r²SCAN+rVV10 predicts that a (21-34) slab of Sc3VO6 (space group R-3, no. 148) (remark: about 0.5 eV more on a face of like energy) has a semilocal electron affinity of 2.74 eV and a semilocal ionisation energy of 3.45 eV. r²SCAN+rVV10 gives a (001) slab of Ag2ZnSnS4 (space group I-42m, no. 121) a semilocal electron affinity of 4.42 eV and a semilocal ionisation energy of 5.17 eV.